Calculated properties

According to PET-OMAD-S (machine-learned potential), PdZrSb2 (P4/nmm) has a ΔEf of -0.60 eV/atom.
According to r²SCAN+D3(BJ)-ATM, La2PdO2 (I4/mmm) has a ΔEf of -2.67 eV/atom.
According to HSE06, Rb2BaCd2Se2S2 (Cm) has a ΔEf of -1.27 eV/atom.
At the PET-OMAD-S (machine-learned potential) level, Ga2In2B2AsSb5 (Pmm2) shows a ΔEf of 0.13 eV/atom.
According to optPBE-vdW, Ti4Nb3C3N4 (I4mm) (remark: doubtful: it includes the strain energy of another functional's geometry) has a ΔEf of -1.28 eV/atom.
At the r2SCAN level, Sc4CSn2 (I4/mmm) shows a ΔEf of -0.89 eV/atom.
At the LDA level, Bi4S3Se3 (Pmc2_1) (remark: doubtful: it includes the strain energy of another functional's geometry) shows a ΔEf of -0.34 eV/atom.
At the PBEsol level, Ru2RhAl3 (P4/mmm) shows a ΔEf of -0.80 eV/atom.
According to PBEsol, NiCu2Al (I4/mmm) has a ΔEf of -0.28 eV/atom.
According to r2SCAN, HfPtAl (P-62m) has a ΔEf of -1.13 eV/atom.
According to PET-OMat-S (machine-learned potential), Sr2Pt4Zn3Al (P-4m2) has a ΔEf of -0.76 eV/atom.
At the PBEsol level, Ta2RuNiSn2 (I-42d) shows a ΔEf of -0.26 eV/atom.
According to r²SCAN+SOC, InAl3P2Sb2 (R3m) (remark: doubtful: it includes the strain energy of another functional's geometry) has a ΔEf of -0.38 eV/atom.
According to r²SCAN+SOC, Rh5Cu (P4/mmm) (remark: doubtful: it includes the strain energy of another functional's geometry) has a ΔEf of 0.04 eV/atom.
According to HSE06, ScAgAl (P-62c) has a ΔEf of -0.40 eV/atom.
According to r²SCAN+D3(BJ), NbWCl8 (C2) has a ΔEf of -1.31 eV/atom.
According to LDA, Ga2Al5P4Sb3 (R3m) has a ΔEf of -0.29 eV/atom.
At the PET-OMat-S (machine-learned potential) level, FeOs3In12 (Amm2) shows a ΔEf of 0.03 eV/atom.
According to r2SCAN, Ba2Cu3VS6 (C2/c) has a ΔEf of -1.29 eV/atom.
According to r2SCAN, CsGeBiBr6 (P312) has a ΔEf of -1.15 eV/atom.
At the PBEsol+D3(BJ) level, potassium difluorophosphate (Pnma) (remark: doubtful: it includes the strain energy of another functional's geometry) shows a ΔEf of -2.58 eV/atom.
At the SevenNet-0 (machine-learned potential) level, Rb2PdF3Br (Amm2) shows a ΔEf of -1.92 eV/atom.
According to r²SCAN+D3(BJ), an ultrathin sheet of Zr2SSeTe2 (Pm) (1 layer thick) has a ΔEf of -1.30 eV/atom.
At the HSE06+D3(BJ) level, Hf2TiTe9 (P-1) (remark: doubtful: it includes the strain energy of another functional's geometry) shows a ΔEf of -0.66 eV/atom.